ordered Zr0.75Hf0.25O2 in Amm2, No. 38 by GGA-PBE => me* 0.86 mₑ
O6Sn5Zn in Cm, No. 8 by r²SCAN => me* 0.61 mₑ